DFT results

AlInB2PAs3 (Cm) was studied in PBEsol, where its Voigt–Reuss–Hill shear modulus equals 51.24 GPa, its Young's modulus E in the Hill approximation equals 129.1 GPa, its largest normal-mode wavenumber at the simulation cell's Brillouin-zone center equals 620.5 cm⁻¹, its ν_H equals 0.259, its empirical Vickers hardness estimate equals 7.737 GPa and its aggregate compressional wave velocity V_P equals 5.753 km/s.
Within SevenNet-l3i5 (machine-learned potential), Mg₃Sc₄Ir (P4/mmm, tetragonal) is found to have a Voigt–Reuss–Hill shear modulus of 15.40 GPa, a Young's modulus E in the Hill approximation of 41.62 GPa, a C11 of 74.65 GPa, a C12 of 51.22 GPa, a C13 of 45.79 GPa and a C33 of 41.50 GPa.
Within PET-OMAD-S (machine-learned potential), MgY₂Al (Fm3̄m, cubic) is found to have a Voigt–Reuss–Hill shear modulus of 30.66 GPa, a Young's modulus E in the Hill approximation of 76.57 GPa, a C11 of 68.11 GPa, a C12 of 42.12 GPa, a C44 of 53.80 GPa and a ν_H of 0.249.
Within PBEsol, Ba₂CaSnTe₄ (P2/m, monoclinic) is found to have a Voigt–Reuss–Hill shear modulus of 19.94 GPa, a Young's modulus E in the Hill approximation of 50.71 GPa, a ν_H of 0.272, an aggregate compressional wave velocity V_P of 3.439 km/s and a polycrystalline shear wave velocity of 1.925 km/s.
Within PET-OMAD-S (machine-learned potential), In₅P₄Sb (I4̄m2, tetragonal) is found to have a Voigt–Reuss–Hill shear modulus of 26.71 GPa, a Young's modulus E in the Hill approximation of 69.66 GPa, a C11 of 99.25 GPa, a C12 of 30.76 GPa, a C13 of 47.64 GPa and a C33 of 82.60 GPa.
TiIr2Au (P4/mmm) was studied in PET-OMAD-S (machine-learned potential), where its Voigt–Reuss–Hill shear modulus equals 142.8 GPa, its Young's modulus E in the Hill approximation equals 361.3 GPa, its C11 equals 402.0 GPa, its C12 equals 175.3 GPa, its C13 equals 189.6 GPa and its C33 equals 394.4 GPa.
Within PET-OMAD-S (machine-learned potential), SnPb₃ (Pm3̄m, cubic) is found to have a Voigt–Reuss–Hill shear modulus of 9.07 GPa, a Young's modulus E in the Hill approximation of 25.42 GPa, a largest normal-mode wavenumber at the simulation cell's Brillouin-zone center of 67.59 cm⁻¹, a ΔH_mix from the Fm3̄m end members Pb and Sn of 4.854 meV atom⁻¹, a ν_H of 0.401 and an aggregate compressional wave velocity V_P of 2.283 km/s.
Within PET-OMat-S (machine-learned potential), Ru2IrSi3 (P4/mmm) is found to have a Voigt–Reuss–Hill shear modulus of 69.27 GPa, a Young's modulus E in the Hill approximation of 189.7 GPa, a C11 of 310.3 GPa, a C12 of 243.3 GPa, a C13 of 172.6 GPa and a C33 of 380.3 GPa.